First-principles data

Task: estimate the rev-vdW-DF2 result for the band of the Si-O stretch of OH bonded to Si (2 modes per cell) at the reacting site before the step Mg-O-H* + Hf(NMe2)4 → Mg-O-Hf(NMe2)3* + HNMe2 (earlier: MgCp2 binds at O-H and loses Cp as CpH, then H2O replaces the grafted group's Cp with OH, releasing CpH) on α-cristobalite SiO2(101) surface with 4.9 single silanol groups per nm² (cell area 1.6 nm²) (remark: such values missed their lab check in r2SCAN+rVV10; other bonds also changed, which the equation doesn't show).
Answer: intensity-weighted mean harmonic frequency 869 cm^-1